Computed values

Ir3Ga2Al in P4/mmm | DFT-LDA | volume: 13.5 Å³/atom
BaZnAuGa2 in Imm2 | r²SCAN | volume: 22.4 Å³/atom
half-Heusler HfPdSn in #216, (111) plane strained biaxially by +2.4% | r²SCAN | computed smallest direct gap: 1.389 eV
In4N3Sb in #160 | PET-MAD-S 1.6 (machine-learned potential) | volume: 19.8 Å³/atom
YFe2Ga2C in #123 | DFT-LDA | bulk modulus: 185 GPa
LiMgAgTe2 in #119 | HSE (remark: doubtful: it includes the strain energy of another functional's geometry) | formation energy: -0.64 eV/atom
ScSbGa2O6 in Pcc2 | GGA-PBEsol | mean electronic relative permittivity: 4.876 | long-wavelength refractive index (mean over directions): 2.208
Pd2Ni in #139, +2% uniaxial strain parallel to [001] | EAM (force field) | volume: 13.8 Å³/atom
Ag2Ga2S3Te in #5 | r²SCAN | mean distance from Ga to its 3 nearest neighbours: 2.303 Å
MoB2 in I41/amd, on the lattice of TaB2 | optB88-vdW | density of states within about 0.2 eV of the Fermi level: 0.471 states/eV per atom
Ba4SiGeTe4Se4 in #6 | GGA-PBEsol | hole mass (harmonic mean over directions): 0.306 m_e
TaW4Mo in #164 | r²SCAN | resistivity from phonons at 300 K (in the basal plane): 4.270 μΩ cm | resistivity from phonons at 300 K (along c): 4.840 μΩ cm | electron-phonon coupling constant λ: 0.198 | electrons' mean free path at 300 K: 23.79 nm